Q: What does r²SCAN give for Hf₃WN₆ (space group Pmn2₁, orthorhombic)?
A: The formation energy is -1.3 eV/atom.

Q: What does r²SCAN give for YMnO3 (space group P63cm)?
A: The formation energy is -3.0 eV/atom.